| Crystal | Symmetry | Case | Method | Remark | Result |
|---|---|---|---|---|---|
| tetragonal NbAl<sub>3</sub> | I4/mmm | potassium at the niobium position (KNb), rich limits set by the pure elements or spontaneous vacancies, ignoring other compounds | r²SCAN | not checked against measurements | dissolution energy of K from bulk K (Nb-rich) 5.86 eV; dissolution energy of K from bulk K (Al-rich) 3.93 eV |
| hexagonal Pd<sub>2</sub>Si | P-62m | tantalum at the silicon position (TaSi), the lowest of the inequivalent sites | PBEsol on r²SCAN geometries | not checked against measurements | dissolution energy of Ta with elemental bulk Ta and Si as reference states 2.01 eV |
| hexagonal HfB<sub>2</sub> | P6/mmm | lithium at the hafnium position (LiHf), rich limits set by the pure elements or spontaneous vacancies, ignoring other compounds | optB86b-vdW on r²SCAN geometries | not checked against measurements; may not be converged with the cell's size | dissolution energy of Li from bulk Li (Hf-rich) 2.64 eV; dissolution energy of Li from bulk Li (B-rich) -0.48 eV |
| Ti2CN | I41/amd | B trapped at a vacancy of N, B next to 6 Ti, one C atom moved from its own site to a site of N, including the vacancy's formation, B taken from α-rhombohedral B, removed N referred to the pure element | RPBE on rescaled r²SCAN geometries | not checked against measurements | heat of solution without zero-point correction 2.25 eV |
| hexagonal TiB<sub>2</sub> | P6/mmm | chromium at the titanium position (CrTi), rich limits set by the pure elements or spontaneous vacancies, ignoring other compounds | PBEsol on r²SCAN geometries | not checked against measurements; may not be converged with the cell's size | dissolution energy of Cr from bulk Cr (Ti-rich) 2.58 eV; dissolution energy of Cr from bulk Cr (B-rich) -0.81 eV |
| HfC | Fm-3m | interstitial Cr | r²SCAN | not checked against measurements | heat of solution of Cr from bulk chromium 7.11 eV |
| an extra Pt atom in amorphous W4N | - | relaxed from the largest voids, mean over sites | PBEsol on r²SCAN geometries | not checked against measurements; a learned potential made the glass; the glass settled further at some sites | incorporation energy with respect to bulk Pt -0.79 eV |
| cubic AuAl<sub>2</sub> | Fm-3m | osmium at the aluminum position (OsAl) | RPBE on r²SCAN geometries | not checked against measurements | dissolution energy of Os with elemental bulk Os and Al as reference states 2.88 eV |